DFT results

* Al6CuRu5 in Immm, neutral O interstitial, 24-atom cell, chemical potentials of the pure elements: vdW-DF-C09 (remark: doubtful: it includes the strain energy of another functional's geometry) formation energy -0.82 eV
* Y5PdAl4 in P4/mmm, neutral Y vacancy (site 1 of 3), 40-atom cell: HISS density of states within about 0.4 eV of the Fermi level 0.410 states/eV per atom